{"formula": "intermetallic Ti4Ir5Cu", "sg": "P4/mmm, No. 123", "xc": "r2SCAN", "absorption of a small sphere in water (400 to 700 nm) [μm²/μm³]": 7.6, "absorption of a small sphere in water (700 to 1350 nm) [μm²/μm³]": 4.9}
{"formula": "intermetallic Nb6PtGa", "sg": "I4/mmm, No. 139", "xc": "r2SCAN", "absorption of a small sphere in water (400 to 700 nm) [μm²/μm³]": 12, "absorption of a small sphere in water (700 to 1350 nm) [μm²/μm³]": 3.8}
{"formula": "intermetallic La2Cu3Zn5", "sg": "Ibam, No. 72", "xc": "r2SCAN", "absorption of a small sphere in water (400 to 700 nm) [μm²/μm³]": 21, "absorption of a small sphere in water (700 to 1350 nm) [μm²/μm³]": 4.2}
{"formula": "intermetallic Y5Ru4Ga", "sg": "P4/mmm, No. 123", "xc": "r2SCAN", "absorption of a small sphere in water (400 to 700 nm) [μm²/μm³]": 17, "absorption of a small sphere in water (700 to 1350 nm) [μm²/μm³]": 7.8}
{"formula": "intermetallic MoNi", "sg": "P2_1/m, No. 11", "xc": "r2SCAN", "absorption of a small sphere in water (400 to 700 nm) [μm²/μm³]": 8.5, "absorption of a small sphere in water (700 to 1350 nm) [μm²/μm³]": 3.4}
{"formula": "magnesium chromium oxide (Mg3Cr3O8)", "sg": "R-3m, No. 166", "xc": "r²SCAN+U", "absorption of a small sphere in water (400 to 700 nm) [μm²/μm³]": 1.1, "absorption of a small sphere in water (700 to 1350 nm) [μm²/μm³]": 1.2}
{"formula": "scandium silver carbide (Sc3AgC)", "sg": "I4/mcm, No. 140", "xc": "r2SCAN", "absorption of a small sphere in water (400 to 700 nm) [μm²/μm³]": 15, "absorption of a small sphere in water (700 to 1350 nm) [μm²/μm³]": 7.4}
{"formula": "CaLa2In3", "sg": "P-3m1", "xc": "r2SCAN", "absorption of a small sphere in water (400 to 700 nm) [μm²/μm³]": 19, "absorption of a small sphere in water (700 to 1350 nm) [μm²/μm³]": 4.7}
{"formula": "Mg4AgIn3", "sg": "P4/mmm", "xc": "r2SCAN", "absorption of a small sphere in water (400 to 700 nm) [μm²/μm³]": 7.9, "absorption of a small sphere in water (700 to 1350 nm) [μm²/μm³]": 1.5}
{"formula": "barium palladium arsenide (BaPd3As)", "sg": "P4/nmm, No. 129", "xc": "r2SCAN", "absorption of a small sphere in water (400 to 700 nm) [μm²/μm³]": 18, "absorption of a small sphere in water (700 to 1350 nm) [μm²/μm³]": 6.3}
{"formula": "Zr2ZnN", "sg": "R-3m", "xc": "r2SCAN", "absorption of a small sphere in water (400 to 700 nm) [μm²/μm³]": 18, "absorption of a small sphere in water (700 to 1350 nm) [μm²/μm³]": 4.5}
{"formula": "scandium hafnium phosphide (Sc2HfP3)", "sg": "C2/m, No. 12", "xc": "r2SCAN", "absorption of a small sphere in water (400 to 700 nm) [μm²/μm³]": 12, "absorption of a small sphere in water (700 to 1350 nm) [μm²/μm³]": 12}
{"formula": "1T-NbS2", "xc": "r²SCAN+rVV10", "absorption of a small sphere in water (400 to 700 nm) [μm²/μm³]": 22, "absorption of a small sphere in water (700 to 1350 nm) [μm²/μm³]": 7.7}
{"formula": "SrTiIr2Al", "sg": "I-4m2", "xc": "r2SCAN", "absorption of a small sphere in water (400 to 700 nm) [μm²/μm³]": 13, "absorption of a small sphere in water (700 to 1350 nm) [μm²/μm³]": 5.7}
{"formula": "MnAgAu2", "sg": "Fm-3m", "xc": "r2SCAN", "absorption of a small sphere in water (400 to 700 nm) [μm²/μm³]": 24, "absorption of a small sphere in water (700 to 1350 nm) [μm²/μm³]": 3.0}
{"formula": "intermetallic Zr2RhAl3", "sg": "P6_3/mmc, No. 194", "xc": "r2SCAN", "absorption of a small sphere in water (400 to 700 nm) [μm²/μm³]": 15, "absorption of a small sphere in water (700 to 1350 nm) [μm²/μm³]": 5.2}
{"formula": "barium gold aluminum silicide (Ba2Au2Al6Si3)", "sg": "I4mm, No. 107", "xc": "r2SCAN", "absorption of a small sphere in water (400 to 700 nm) [μm²/μm³]": 12, "absorption of a small sphere in water (700 to 1350 nm) [μm²/μm³]": 5.3}
{"formula": "yttrium scandium hafnium nitride (YScHf2N4)", "sg": "Imma, No. 74", "xc": "r2SCAN", "absorption of a small sphere in water (400 to 700 nm) [μm²/μm³]": 45, "absorption of a small sphere in water (700 to 1350 nm) [μm²/μm³]": 2.4}
{"formula": "intermetallic Pd8Au2In", "sg": "C2/m, No. 12", "xc": "r2SCAN", "absorption of a small sphere in water (400 to 700 nm) [μm²/μm³]": 19, "absorption of a small sphere in water (700 to 1350 nm) [μm²/μm³]": 4.0}
{"formula": "I3La3Sb", "sg": "I4_132, No. 214", "xc": "r²SCAN+rVV10", "absorption of a small sphere in water (400 to 700 nm) [μm²/μm³]": 15, "absorption of a small sphere in water (700 to 1350 nm) [μm²/μm³]": 21}
{"formula": "Yb2Sn", "sg": "P63/mmc", "xc": "r2SCAN", "absorption of a small sphere in water (400 to 700 nm) [μm²/μm³]": 16, "absorption of a small sphere in water (700 to 1350 nm) [μm²/μm³]": 6.0}
{"formula": "zirconium niobium germanide (Zr2NbGe6)", "sg": "C222, No. 21", "xc": "r2SCAN", "absorption of a small sphere in water (400 to 700 nm) [μm²/μm³]": 9.8, "absorption of a small sphere in water (700 to 1350 nm) [μm²/μm³]": 3.8}
{"formula": "sodium tantalum nitride (NaTa3N5)", "sg": "Cmcm, No. 63", "xc": "r2SCAN", "absorption of a small sphere in water (400 to 700 nm) [μm²/μm³]": 7.0, "absorption of a small sphere in water (700 to 1350 nm) [μm²/μm³]": 8.7}
{"formula": "intermetallic Co2NiPdAl4", "sg": "R-3m, No. 166", "xc": "r2SCAN", "absorption of a small sphere in water (400 to 700 nm) [μm²/μm³]": 17, "absorption of a small sphere in water (700 to 1350 nm) [μm²/μm³]": 11}
{"formula": "intermetallic Sr2PdGa3Al4", "sg": "P-4m2, No. 115", "xc": "r2SCAN", "absorption of a small sphere in water (400 to 700 nm) [μm²/μm³]": 12, "absorption of a small sphere in water (700 to 1350 nm) [μm²/μm³]": 6.8}
{"formula": "GeMoPt2Si2", "sg": "Pmc2_1, No. 26", "xc": "r2SCAN", "absorption of a small sphere in water (400 to 700 nm) [μm²/μm³]": 8.7, "absorption of a small sphere in water (700 to 1350 nm) [μm²/μm³]": 4.0}
{"formula": "calcium nickel silver arsenide (Ca2Ni3AgAs4)", "sg": "P-4m2, No. 115", "xc": "r2SCAN", "absorption of a small sphere in water (400 to 700 nm) [μm²/μm³]": 24, "absorption of a small sphere in water (700 to 1350 nm) [μm²/μm³]": 6.2}
{"formula": "strontium palladium silicide (SrPdSi)", "sg": "P2_13, No. 198", "xc": "r2SCAN", "absorption of a small sphere in water (400 to 700 nm) [μm²/μm³]": 18, "absorption of a small sphere in water (700 to 1350 nm) [μm²/μm³]": 6.5}
{"formula": "intermetallic Tb2Pd2Sn", "sg": "P4/mbm, No. 127", "xc": "r2SCAN", "absorption of a small sphere in water (400 to 700 nm) [μm²/μm³]": 16, "absorption of a small sphere in water (700 to 1350 nm) [μm²/μm³]": 6.5}
{"formula": "intermetallic MgAu3Zn2", "sg": "Cmmm, No. 65", "xc": "r2SCAN", "absorption of a small sphere in water (400 to 700 nm) [μm²/μm³]": 9.8, "absorption of a small sphere in water (700 to 1350 nm) [μm²/μm³]": 2.5}
{"formula": "intermetallic PdPtAu6", "sg": "P4/mmm, No. 123", "xc": "r2SCAN", "absorption of a small sphere in water (400 to 700 nm) [μm²/μm³]": 19, "absorption of a small sphere in water (700 to 1350 nm) [μm²/μm³]": 5.4}
{"formula": "scandium palladium germanide (Sc2PdGe)", "sg": "P2_1/m, No. 11", "xc": "r2SCAN", "absorption of a small sphere in water (400 to 700 nm) [μm²/μm³]": 19, "absorption of a small sphere in water (700 to 1350 nm) [μm²/μm³]": 4.7}